Calculated properties

hybrid DFT (HSE06) run on 4H-SiC (space group P63mc), Be on Si's site next to Ti on Si's site, in its lowest form at each charge (remark: the spin is unsure; not checked against measurements) finished: ε(0/-1) − E_VBM at ΔV/V = -1.5% (hydrostatic) = 0.488 eV, ε(0/-1) − E_VBM at ΔV/V = +1.5% (hydrostatic) = 0.459 eV, ε(0/-1) − E_VBM at -2% biaxial (001) strain = 0.455 eV, ε(0/-1) − E_VBM at +2% biaxial (001) strain = 0.347 eV, (0/-1) charge transition level above the VBM at -1% strain under uniaxial stress along [100], most favorable defect orientation = 0.423 eV, (0/-1) charge transition level above the VBM at +1% strain under uniaxial stress along [100], most favorable defect orientation = 0.434 eV
hybrid DFT (HSE06) run on rock salt magnesium oxide, rhodium-on-magnesium substitution, most stable geometry for each charge state (remark: the supercell may bias an open shell's anisotropy; not checked against measurements) finished: ε(0/-1) − E_VBM at ΔV/V = -1.5% (hydrostatic) = 4.524 eV, ε(0/-1) − E_VBM at ΔV/V = +1.5% (hydrostatic) = 4.357 eV, ε(0/-1) − E_VBM at -2% (001) biaxial strain, lowest-energy orientation = 4.705 eV, ε(0/-1) − E_VBM at +2% (001) biaxial strain, lowest-energy orientation = 4.347 eV, (0/-1) charge transition level above the VBM at -1% strain under uniaxial stress along [110], most favorable defect orientation = 4.482 eV, (0/-1) charge transition level above the VBM at +1% strain under uniaxial stress along [110], most favorable defect orientation = 4.379 eV
hybrid DFT (HSE06) run on zinc blende boron arsenide, chromium-on-boron substitution, most stable geometry for each charge state (remark: not checked against measurements) finished: ε(+1/0) − E_VBM at ΔV/V = -1.5% (hydrostatic) = 0.298 eV, ε(+1/0) − E_VBM at ΔV/V = +1.5% (hydrostatic) = 0.295 eV, ε(+1/0) − E_VBM at -2% (001) biaxial strain, lowest-energy orientation = 0.081 eV, (+1/0) charge transition level above the VBM at -1% strain under uniaxial stress along [110], most favorable defect orientation = 0.185 eV, (+1/0) charge transition level above the VBM at +1% strain under uniaxial stress along [110], most favorable defect orientation = 0.156 eV
hybrid DFT (HSE06) run on alpha-alumina (space group R-3c), silicon-on-aluminum substitution neighboring a germanium-on-aluminum substitution, most stable geometry for each charge state (remark: the pair may not be bound; its two charges lie on unlike sites or axes; not checked against measurements) finished: ε(+2/0) − E_VBM at ΔV/V = -1.5% (hydrostatic) = 5.258 eV, ε(+2/0) − E_VBM at ΔV/V = +1.5% (hydrostatic) = 5.053 eV, ε(+2/0) − E_VBM at -2% biaxial (001) strain = 5.355 eV, ε(+2/0) − E_VBM at +2% biaxial (001) strain = 4.725 eV, (+2/0) charge transition level above the VBM at -1% strain under uniaxial stress along [100], most favorable defect orientation = 5.190 eV, (+2/0) charge transition level above the VBM at +1% strain under uniaxial stress along [100], most favorable defect orientation = 5.077 eV